rev-vdW-DF2 predicts that NH2 adsorbed on Mo(110) precovered with 1.1 PhMe per nm² (supercell area of 1.75 nm²) has a shortest adsorbate-to-substrate N–Mo bond distance of 2.17 Å and a N–H bond length in the adsorbate of 1.02 Å.